Calculated properties

formula  symmetry  system  method  remark  isotropic ²⁷Al HFCC [MHz]  axial part b of the aluminum-27 hyperfine interaction (A∥ = A_iso + 2b) [MHz]
alpha-aluminum oxide  No. 167  C_O–F_O complex, charge 0, spin 1/2, about C1 symmetry, nucleus: Al with 4 O at 1.82 to 2.08 Å and 1 C at 1.97 Å, 1.97 Å from the atom with the most spin  PBEsol on HSE06 geometries  the isotropic part lacks core polarization  69.6  8.50
2H-aluminum nitride  -  Au_Al defect, charge +2, spin 1, about C3v symmetry, nucleus: Al with 4 N at 1.86 to 1.89 Å, 1.89 Å from the atom with the most spin, mean of 6 alike  PBEsol on HSE06 geometries  the isotropic part lacks core polarization  -2.11  0.98